Computed values

According to r2SCAN molecular dynamics, the recoil ejection of GeCl from the surface of Si0.5Ge0.5(100) (2×1), H-capped on every dimer atom, with 4.9 nm⁻² of the H exchanged for Cl (single-trajectory result for a 7.038 eV outward normal recoil of the whole GeCl group, 2 Ge-Ge and 1 Ge-Si bonds to the surface, Ge 2.06 Å below the highest atom, 1.22 nm² cell at 0 K) has a greatest force pulling the GeCl back of 3.86 eV/Å, a rise of the GeCl at the greatest force of 1.09 Å, an angle of its flight from the normal (as the GeCl comes clear) of 30 degrees, a kinetic energy of its lateral motion (as the GeCl comes clear) of 0.14 eV, a kinetic energy of its rotation and vibration (as the GeCl comes clear) of 0.13 eV and a kinetic energy of the slab (as the GeCl comes clear) of 0.81 eV.